According to HSE06 on r2SCAN+rVV10 geometries, tetragonal (P42/nmc) HfO2 with Zr on 25% of the cation sites, the dopants occupying adjacent cation planes in turn, normal to the b axis of the polar phase (fully relaxed Hf24Zr8O64 supercell) (remark: the same calculation in r2SCAN+rVV10 missed its lab check) has an energy relative to the polar Pca21 phase of 65.9 meV per formula unit. According to r2SCAN+rVV10, tetragonal (P42/nmc) HfO2 with Ga on 12.5% of the cation sites and Nb on 12.5% of the cation sites (stress-free, one quasi-random Hf24Ga4Nb4O64 cell) (remark: this method missed its lab check; the tetragonal cell is distorted, and is tetragonal only on average) has an energy relative to the polar Pca21 phase of -1.5 meV per formula unit. At the r2SCAN+rVV10 level, P21/c ZrO2 with 12.5% of the cations replaced by Ga and 12.5% by Ta (zero stress, one Zr24Ga4Ta4O64 special quasirandom structure (SQS)) (remark: not checked against measurements) shows an energy relative to the polar Pca21 phase of -36.1 meV per formula unit. At the DFT (PBEsol) level, Sc-doped tetragonal (P42/nmc) Hf0.5Zr0.5O2 with Sc on 12.5% of cation sites and compensating vacancies on 3.12% of O sites (zero stress, one Hf14Zr14Sc4O62 special quasirandom structure (SQS)) (remark: the same calculation in r2SCAN+rVV10 missed its lab check) shows an energy relative to the polar Pca21 phase of 4.8 meV per formula unit.